According to GGA-PBEsol, cubic MgPtTiZn (F-43m, no. 216) has a DOS near EF (about ±0.2 eV) of 0.484 states/eV per atom, an average electron speed at the Fermi level of 2.909 10⁵ m/s, an arithmetic mean of the Voigt and Reuss shear moduli of 53.02 GPa, a VRH-averaged elastic modulus E of 140.5 GPa, an elastic stiffness constant C11 of 164.9 GPa and an elastic stiffness constant C12 of 118.6 GPa.
According to MS0, trigonal Cu3Ge2Ni4 (P-3m1, no. 164) has a DOS near EF (about ±0.2 eV) of 0.547 states/eV per atom.
At the DFT-LDA level, orthorhombic CHf2N3Ti2 (Pmmm, no. 47) (using the Hf2Zr2CN3 cell parameters) shows a DOS near EF (about ±0.2 eV) of 0.386 states/eV per atom.
At the MS-B86bl level, orthorhombic AsPbSr (Cmcm, no. 63) shows a DOS near EF (about ±0.2 eV) of 0.357 states/eV per atom.
According to HSE06 hybrid DFT, orthorhombic CoIrRuTa (Pmmm, no. 47) has a DOS near EF (about ±0.2 eV) of 0.445 states/eV per atom and an average electron speed at the Fermi level of 6.384 10⁵ m/s.
According to GGA-PBEsol, monoclinic Al3BP2Sb2 (Cm, no. 8) has a DOS near EF (about ±0.2 eV) of 0.090 states/eV per atom.
At the rev-vdW-DF2 level, Zn2NI (P63/mmc) (at 0.5 GPa) shows a DOS near EF (about ±0.2 eV) of 0.159 states/eV per atom.
At the DFT-LDA level, tetragonal Al8Mg (I4/mmm, no. 139) (remark: doubtful) shows a DOS near EF (about ±0.2 eV) of 0.354 states/eV per atom.